Ba3Pd2Ga4 [P-6m2]
functional: DFT (r2SCAN)
volume-normalised absorption cross-section of a small spherical particle in water over 400–700 nm: 22 μm²/μm³
volume-normalised absorption cross-section of a small spherical particle in water over 700–1350 nm: 6.0 μm²/μm³